Computed values

We ran r2SCAN on HfVMnOs (space group F-43m) (remark: doubtful) and found that its N(E) within ~0.2 eV of EF is 0.232 states/eV per atom.

We ran LAK on CoCuHg2 (space group P4/mmm) and found that its N(E) within ~0.2 eV of EF is 0.648 states/eV per atom, its average Fermi velocity is 3.828 10⁵ m/s, its spin polarisation near the Fermi level is -60.25 % and its maximum atom-resolved spin moment is 1.929 Bohr magnetons.